Within rev-vdW-DF2//r2SCAN+rVV10, the reaction SnH4(g) → SnH3* + H* (dissociative adsorption; SnH3 goes to the Ge atom and H to the Si atom) at the two atoms of one dimer (bare Si and bare Ge) on clean silicon (001) surface with a 2×1 reconstruction (cell cross-section 2.36 nm² parallel to the surface) (remark: not checked against measurements) is found to have a binding energy before reaction (negative if bound) of -0.63 eV and a ΔE_rxn from the separated reactants to the product of -2.02 eV. The etch step (*N)2(*NH)SiF + HF(g) → (*N)2SiF2···*NH2 (HF adding across the Si-N back bond (to *NH)) on β-Si3N4(0001) with 6.0 OH and 6.0 NH per nm² (1.50 nm² cell) was studied in RPBE//r2SCAN+rVV10 (remark: not checked against measurements; the surface is metastable, as it has a lower form), where its binding energy of the reactant to the surface (negative if bound) equals -0.08 eV and its reaction energy ΔE_r (product relative to isolated reactants) equals 0.89 eV. Within rev-vdW-DF2//r2SCAN+rVV10, the reaction H(g) + Br* → HBr(g) (abstraction by a radical) at a surface Ge atom on Br-covered Ge(111) (1.25 nm² cell) (remark: not checked against measurements) is found to have a binding energy before reaction (negative if bound) of -0.08 eV, an E_rxn (separated products vs. separated reactants) of -0.99 eV, an E_rxn with the gaseous product still adsorbed, relative to the separated reactants of -1.35 eV and a desorption energy E_des (gaseous product) of 0.36 eV. The etch step (*CH2)(*O)2SiF + H(g) → (*O)2SiHF + *CH2• (H• breaking the Si-C back bond, from the Si side; CH2 in place of one of the site's O neighbours) on silanol-terminated alpha-cristobalite SiO₂ (101) surface, 4.9 OH nm⁻², all single silanols (simulation cell with a 1.63 nm² cross-section parallel to the surface) was studied in ωB97M-V//r2SCAN+rVV10 (remark: not checked against measurements), where its initial-state adsorption energy E_ads (negative values indicate binding) equals 0.04 eV and its ΔE from the separated reactants to the product equals 0.46 eV. Within r2SCAN+rVV10, the reaction O-H* + Mo(NtBu)2(NMe2)2 → O-Mo(NtBu)2(NMe2)* + HNMe2 (first ligand exchange) on (0001)-oriented α-Al₂O₃ with a hydroxylated surface, 15.3 bridge-bonded OH per nm² (cell cross-section 1.37 nm² parallel to the surface) (remark: not checked against measurements) is found to have a binding energy before reaction (negative if bound) of -1.03 eV. Within rev-vdW-DF2//r2SCAN+rVV10, the ligand transfer F* + In(CH3)3 → CH3* + InF(CH3)2, which hands CH3 to a top Zn atom (originally bonded to 4 F and 1 O) on fluorinated wurtzite ZnO(10-10), with 11.9 F per nm² (1.34 nm² cell) (remark: not checked against measurements; the surface is metastable, as it has a lower form) is found to have an initial-state adsorption energy E_ads (negative values indicate binding) of -0.75 eV, a reaction energy at infinite separation of both reactants and products of 0.17 eV, an energy change from the separated reactants to the products as adsorbed, desorption not included of -1.20 eV, a desorption energy of the product molecule of 1.37 eV and an energy of the separated products relative to the separated reactants, in the most stable surface configuration found of -0.06 eV. Within HSE06-D3(BJ)//r2SCAN+rVV10, the etch step (*Si)2(*SiF)SiF + HF(g) → (*Si)2SiF2 + *SiHF (HF breaking the Si-Si dimer bond; doped with P; P in place of a subsurface Si, two bonds from the site) on Si(100)-(2×1), with one F on each dimer atom (1.18 nm² cell) (remark: not checked against measurements; a state is metallic, and so sensitive to the k-mesh; its electronic state is in doubt) is found to have a binding energy of the reactant to the surface (negative if bound) of -0.31 eV. The reaction N-H* + SiH2Cl2 → N-SiH2Cl* + HCl (first ligand exchange) on AlN(101̄0) with NH₂ on every surface Al and H on every surface N, one per atom (cell cross-section 0.93 nm² parallel to the surface) was studied in r2SCAN+rVV10 (remark: not checked against measurements), where its binding energy before reaction (negative if bound) equals -1.03 eV, its E_rxn (separated products vs. separated reactants) equals -0.01 eV, its best-site reaction energy including product desorption, from separated reactants to separated products (best of the sites found) equals -0.17 eV, its E_rxn with the gaseous product still adsorbed, relative to the separated reactants equals -0.48 eV and its desorption energy E_des (gaseous product) equals 0.47 eV. Within RPBE//r2SCAN+rVV10, the reaction BCl3 → BCl2* + Cl* (dissociative adsorption) on Ru(0001) surface, no adsorbates or surface termination groups (cell cross-section 1.01 nm² parallel to the surface) (remark: not checked against measurements) is found to have a binding energy before reaction (negative if bound) of -0.23 eV and a ΔE_rxn from the separated reactants to the product of -1.01 eV. Within rev-vdW-DF2//r2SCAN+rVV10, the etch step *Ta + *OH + HF(g) → *Ta-F + H2O(g) (HF turning OH into H2O) on a-Ta₂O₅ (4.7 OH/nm²) (at a site with one Ta that starts bonded to O at 1.88, O at 1.93, O at 1.98, O at 2.01, O at 2.02 and O at 2.14 Å, 1.27 nm² cell) (remark: not checked against measurements; one patch of a glass that a learned potential made; the surface is metastable, as it has a lower form) is found to have a binding energy of the reactant to the surface (negative if bound) of -0.87 eV, an energy of reaction for infinitely separated reactants and products of 0.39 eV, a ΔE on going from isolated reactants to isolated products at the preferred site among those tested of -0.53 eV and an energy of reaction from infinitely separated reactants to surface-bound products prior to desorption of -0.77 eV. The reaction O-H* + SiMe3(NC4H8) → O-SiMe3* + pyrrolidine (first ligand exchange) on hydroxylated HfO₂ (monoclinic) (1̄11), 2.3 terminal + 2.3 bridging OH/nm^2 (cell cross-section 1.31 nm² parallel to the surface) was studied in RPBE//r2SCAN+rVV10 (remark: not checked against measurements), where its binding energy before reaction (negative if bound) equals 0.83 eV, its E_rxn (separated products vs. separated reactants) equals -0.41 eV, its E_rxn with the gaseous product still adsorbed, relative to the separated reactants equals 0.23 eV and its desorption energy E_des (gaseous product) equals -0.64 eV. The ligand transfer F* + SiCl2(CH3)2 → Cl* + SiFCl(CH3)2, which hands Cl to a top Hf atom (originally bonded to 6 F) on (100) surface of HfF₄ (simulation cell with a 1.52 nm² cross-section parallel to the surface) was studied in r2SCAN+rVV10 (remark: not checked against measurements), where its initial-state adsorption energy E_ads (negative values indicate binding) equals -0.96 eV, its reaction energy at infinite separation of both reactants and products equals -0.23 eV, its energy change from the separated reactants to the products as adsorbed, desorption not included equals -0.94 eV and its desorption energy of the product molecule equals 0.71 eV. The etch step O2(g) → 2 O (each on 3 W) (O2 breaking its O-O bond) on W(110) at zero adsorbate coverage (simulation cell with a 1.13 nm² cross-section parallel to the surface) was studied in rev-vdW-DF2//r2SCAN+rVV10 (remark: not checked against measurements), where its initial-state adsorption energy E_ads (negative values indicate binding) equals -1.60 eV and its ΔE from the separated reactants to the product equals -8.55 eV. The reaction H2(g) + CH3* → H* + CH4(g) (exchange with a surface group; the molecule's H atom bonds to the surface group's C atom, and the rest of the molecule stays on the surface) at a surface Ga atom on H-terminated GaN(0001) apart from the reaction site (H coverage of 3/4 monolayer, adjacent Ga-H group, surface supercell of 1.05 nm²) was studied in r2SCAN+rVV10 (remark: not checked against measurements), where its binding energy before reaction (negative if bound) equals -0.24 eV, its E_rxn (separated products vs. separated reactants) equals -0.16 eV, its E_rxn with the gaseous product still adsorbed, relative to the separated reactants equals -0.51 eV and its desorption energy E_des (gaseous product) equals 0.35 eV. Within HSE06-D3(BJ)//r2SCAN+rVV10, the reaction O-Ga(NMe2)2* + H2O → O-Ga(NMe2)(OH)* + HNMe2 (co-reactant's ligand exchange; following O-H* + Ga(NMe2)3 → O-Ga(NMe2)2* + HNMe2; the grafted Ga is bonded to one O and one OH of the surface) on a-InGaZnO₄ with 6.9 OH/nm² (cell cross-section 1.16 nm² parallel to the surface) (remark: not checked against measurements; one patch of a glass that a learned potential made) is found to have a binding energy before reaction (negative if bound) of -0.62 eV, an E_rxn (separated products vs. separated reactants) of -0.34 eV, an E_rxn with the gaseous product still adsorbed, relative to the separated reactants of -0.35 eV and a desorption energy E_des (gaseous product) of 0.01 eV. Within rev-vdW-DF2//r2SCAN+rVV10, the reaction SiH2(g) → SiH2* (addition to dangling bonds; the Si atom bridges the two sites) at two neighbouring atoms of a step's edge (bare Si and bare Si) on otherwise H-covered 4H-SiC(000-1) with bilayer steps (2.62 nm² cell) (remark: not checked against measurements; a structure isn't fully relaxed; its electronic state is in doubt; one of the step's bonds has already formed) is found to have a binding energy before reaction (negative if bound) of -2.53 eV. The etch step CH2F2(g) → CH2F (on 1 O and 1 Sr) + F (on 2 Sr) (CH2F2 breaking its C-F bond) on bare tetragonal SrTiO3(001), SrO-ended (1.21 nm² cell) was studied in HSE06-D3(BJ)//r2SCAN+rVV10 (remark: not checked against measurements), where its initial-state adsorption energy E_ads (negative values indicate binding) equals -0.54 eV and its ΔE from the separated reactants to the product equals -2.33 eV.